Simulation summary

HISS predicts that indium on the silicon site near the interface of a-SiO2 on a-InGaZnO4 (a-SiO2 side, 0.3 Å from interface 2, site with 4 O nearest neighbors) (remark: one site in one model; shallow levels aren't counted) has a thermodynamically stable charge state with E_F at the valence band maximum of amorphous InGaZnO4 of 1 e and an equilibrium defect charge in the n-type limit, E_F = E_C of amorphous InGaZnO4 of -1 e.